Calculated properties

amorphous gallium zinc oxide with an atomic Ga:Zn ratio of 1:1, O atom (neighbours Ga at 1.86 Å (which has 4 O), Ga at 1.86 Å (3 O), Zn at 2.01 Å (4 O); 2.89 Å from the defect) at an O vacancy holding one H (charge 0; as H on metal; the missing O was bonded to 2 Ga and 1 Zn; nearest metals Ga at 1.8 Å, Ga at 1.8 Å, Ga at 3.5 Å, Zn at 3.6 Å and Zn at 3.6 Å) by HSE06 on r2SCAN geometries (remark: not checked against measurements; a learned potential made the glass; this form is never the stable one in HSE06) → isotropic ¹⁷O hyperfine coupling -86.0 MHz, principal ¹⁷O hyperfine value (smallest in size) -72.0 MHz, principal ¹⁷O hyperfine value (middle in size) -73.0 MHz, principal ¹⁷O hyperfine value (largest in size) -113 MHz
a-InGaZnO (In:Ga:Zn = 1:1:4), O atom (neighbours Zn at 1.90 Å (which has 4 O), Zn at 1.95 Å (4 O), Zn at 1.95 Å (3 O), Zn at 2.11 Å (4 O); 3.54 Å from the defect) at an O vacancy (charge +1; the missing O was bonded to 4 Zn; nearest metals Zn at 1.8 Å, Zn at 2.1 Å, Zn at 3.1 Å, Zn at 3.2 Å and In at 3.4 Å) by LAK on r2SCAN geometries (remark: not checked against measurements; a learned potential made the glass; it may ionize in a larger cell; this form is never the stable one in HSE06) → isotropic ¹⁷O hyperfine coupling -43.8 MHz, principal ¹⁷O hyperfine value (smallest in size) -35.3 MHz, principal ¹⁷O hyperfine value (middle in size) -35.5 MHz, principal ¹⁷O hyperfine value (largest in size) -60.6 MHz
amorphous gallium zinc oxide with an atomic Ga:Zn ratio of 1:5, O atom (neighbours Zn at 1.94 Å (which has 4 O), Zn at 1.95 Å (3 O), Zn at 2.00 Å (4 O), Zn at 2.09 Å (5 O); 3.69 Å from the defect) at an O vacancy holding one H (charge 0; as H on metal; the missing O was bonded to 5 Zn; nearest metals Zn at 2.0 Å, Zn at 2.2 Å, Zn at 2.2 Å, Zn at 2.4 Å and Zn at 2.5 Å) by HSE06 on r2SCAN geometries (remark: not checked against measurements; a learned potential made the glass; it may ionize in a larger cell; this form is never the stable one in HSE06) → isotropic ¹⁷O hyperfine coupling -72.6 MHz, principal ¹⁷O hyperfine value (smallest in size) -62.3 MHz, principal ¹⁷O hyperfine value (middle in size) -62.8 MHz, principal ¹⁷O hyperfine value (largest in size) -92.9 MHz
amorphous indium gallium oxide with an atomic In:Ga ratio of 1:5, O atom (neighbours Ga at 1.86 Å (which has 5 O), In at 2.06 Å (6 O), In at 2.06 Å (3 O); 3.83 Å from the defect) at an O vacancy (charge +1; the missing O was bonded to 1 In and 2 Ga; nearest metals In at 2.1 Å, Ga at 2.2 Å, Ga at 2.4 Å, Ga at 2.8 Å and Ga at 2.8 Å) by HSE06 on r2SCAN geometries (remark: not checked against measurements; a learned potential made the glass; this form is never the stable one in HSE06) → isotropic ¹⁷O hyperfine coupling -74.7 MHz, principal ¹⁷O hyperfine value (smallest in size) -62.7 MHz, principal ¹⁷O hyperfine value (middle in size) -63.0 MHz, principal ¹⁷O hyperfine value (largest in size) -98.4 MHz
amorphous gallium zinc oxide with an atomic Ga:Zn ratio of 1:2, O atom (neighbours Ga at 1.84 Å (which has 3 O), Ga at 1.94 Å (5 O), Zn at 2.12 Å (4 O); 2.99 Å from the defect) at an O vacancy (charge +1; the missing O was bonded to 3 Ga and 1 Zn; nearest metals Ga at 1.7 Å, Ga at 1.9 Å, Ga at 2.3 Å, Zn at 2.4 Å and Ga at 3.1 Å) by HSE06 on r2SCAN geometries (remark: not checked against measurements; a learned potential made the glass; this form is never the stable one in HSE06) → isotropic ¹⁷O hyperfine coupling -23.8 MHz, principal ¹⁷O hyperfine value (smallest in size) -12.6 MHz, principal ¹⁷O hyperfine value (middle in size) -13.3 MHz, principal ¹⁷O hyperfine value (largest in size) -45.4 MHz
a-InGaZnO (In:Ga:Zn = 2:3:1), O atom (neighbours Ga at 1.87 Å (which has 4 O), Ga at 1.90 Å (5 O), In at 2.16 Å (3 O); 2.65 Å from the defect) at an O vacancy with one H 2.3 Å away (charge 0; as H on metal; the missing O was bonded to 2 In and 1 Ga; the metals nearest to the vacant site are Ga at 1.7 Å, In at 1.8 Å, In at 2.5 Å, Ga at 2.9 Å and Zn at 3.1 Å) by LAK on r2SCAN geometries (remark: not checked against measurements; a learned potential made the glass; this form is never the stable one in HSE06) → isotropic ¹⁷O hyperfine coupling -62.3 MHz, principal ¹⁷O hyperfine value (smallest in size) -55.5 MHz, principal ¹⁷O hyperfine value (middle in size) -55.8 MHz, principal ¹⁷O hyperfine value (largest in size) -75.6 MHz
a-InGaZnO (In:Ga:Zn = 3:1:1), O atom (neighbours Ga at 1.91 Å (which has 3 O), Zn at 1.95 Å (4 O), In at 2.16 Å (6 O); 2.86 Å from the defect) at an O vacancy with one H 2.2 Å away (charge 0; as H on metal; the missing O was bonded to 2 In and 1 Ga; the metals nearest to the vacant site are In at 1.7 Å, Ga at 1.9 Å, In at 2.9 Å, Zn at 3.2 Å and In at 3.4 Å) by LAK on r2SCAN geometries (remark: not checked against measurements; a learned potential made the glass; it may ionize in a larger cell; this form is never the stable one in HSE06) → isotropic ¹⁷O hyperfine coupling -102 MHz, principal ¹⁷O hyperfine value (smallest in size) -87.0 MHz, principal ¹⁷O hyperfine value (middle in size) -87.0 MHz, principal ¹⁷O hyperfine value (largest in size) -131 MHz
a-InGaZnO (In:Ga:Zn = 1:4:1), O atom (neighbours Ga at 1.89 Å (which has 4 O), Ga at 2.00 Å (5 O), Ga at 2.01 Å (4 O), In at 2.43 Å (6 O); 2.69 Å from the defect) at an O vacancy holding one H (charge 0; as H on metal; the missing O was bonded to 2 Ga; nearest metals Ga at 1.7 Å, Ga at 2.1 Å, Ga at 2.7 Å, Zn at 2.8 Å and Zn at 3.1 Å) by r²SCAN (remark: not checked against measurements; a learned potential made the glass; it may ionize in a larger cell; this form is never the stable one in HSE06) → isotropic ¹⁷O hyperfine coupling -82.4 MHz, principal ¹⁷O hyperfine value (smallest in size) -75.1 MHz, principal ¹⁷O hyperfine value (middle in size) -75.1 MHz, principal ¹⁷O hyperfine value (largest in size) -97.0 MHz